K₂Cu₃Zn(PO₄)₃F in P2₁/m
functional: r²SCAN
pressure derivative of the band gap: -11.4 meV/GPa
computed bandgap volume deformation potential α_V: 0.50 eV
computed volume deformation potential of the minimum direct band gap: 0.48 eV
d ln M/d ln V: 0.00
hydrostatic bulk modulus: 43.9 GPa

francium gallium germanide (FrGaGe) in P6̄m2
functional: r²SCAN
lightness in the CIE L*a*b* color space: 62
CIELAB a*: 1
CIELAB b* (+ yellow, − blue): -8
metric chroma C*_ab: 8

SrCo₂GeAs in I4mm
functional: r²SCAN
maximum integrated spin magnetization within an atomic sphere: 1.01 μ_B
energy of the lowest competing magnetic order relative to the lowest altermagnetic order: -79 meV per magnetic atom

VCrIrPt intermetallic in Pmmm
functional: r²SCAN
N(E_F): 0.76 per eV per atom